Interstitial C next to interstitial O in diamond cubic Si [Fd-3m] (charge +1, spin 1/2, about Cs symmetry, nucleus: Si with 4 Si at 2.33 to 2.36 Å, 5.15 Å from the atom with the most spin, mean of 2 alike) was studied in r2SCAN on HSE06 geometries (remark: sensitive to the k-mesh; the isotropic part lacks core polarization), where its isotropic ²⁹Si hyperfine coupling a equals -13.5 MHz and its axial ²⁹Si hyperfine coupling b (A∥ = a + 2b) equals -2.03 MHz.
Chlorine on the carbon site next to interstitial hydrogen in 4H-SiC (4H polytype, charge -1, spin 1/2, on the hexagonal site of C, about C1 symmetry, nucleus: Si with 3 C at 1.83 to 1.84 Å, 1 Cl at 2.47 Å and 2 Si at 2.64 Å, with the most spin) was studied in r2SCAN on HSE06 geometries (remark: the isotropic part lacks core polarization), where its isotropic ²⁹Si hyperfine coupling a equals -117 MHz and its axial ²⁹Si hyperfine coupling b (A∥ = a + 2b) equals -42.0 MHz.
Within DD-PBE0 on HSE06 geometries, zirconium on the silicon site in α-quartz SiO2 [P3221, No. 154] (charge -1, spin 1/2, about C2 symmetry, nucleus: Si with 4 O at 1.58 to 1.63 Å, 3.21 Å from the atom with the most spin, mean of 2 alike) (remark: a lower, rearranged state exists; the isotropic part lacks core polarization) is found to have an isotropic ²⁹Si hyperfine coupling a of -0.21 MHz and an axial ²⁹Si hyperfine coupling b (A∥ = a + 2b) of 0.31 MHz.
Magnesium on the silicon site next to a vacant nitrogen site in beta-Si3N4 (charge 0, spin 1/2, on the N site with 3 Si at a mean 1.73 Å, about Cs symmetry, nucleus: Si with 4 N at 1.72 to 1.76 Å, 4.75 Å from the atom with the most spin, mean of 2 alike) was studied in hybrid DFT (HSE06) (remark: this charge is never the stable one; the isotropic part lacks core polarization), where its isotropic ²⁹Si hyperfine coupling a equals -6.72 MHz and its axial ²⁹Si hyperfine coupling b (A∥ = a + 2b) equals -0.44 MHz.